DFT results

[r²SCAN+rVV10] a-SiO₂ with OH coverage of 4.1 nm⁻², Hf atom (in Br2Hf; bonded to 2 Br, and to 2 O of the surface) of the adsorbed product of the step O-H* + O-HfBr3* → (O)2HfBr2* + HBr (earlier: HfBr4 binds at O-H and loses Br as HBr), adsorption density 0.69 nm⁻² (remark: one small patch, and a learned potential made the glass; the surface is metastable, as it has a lower form; the product may have lower forms): shortest bond length Hf-Br = 2.47 Å, longest bond length Hf-Br = 2.49 Å, shortest bond length Hf-O (to the surface) = 1.90 Å, longest bond length Hf-O (to the surface) = 1.92 Å, height above the adsorbate-free surface's top heavy atom = 0.3 Å